Computed values

According to r²SCAN, Cu3 Ni3 Te1 [C2/m] has a volume per atom of 14.0 Å³/atom.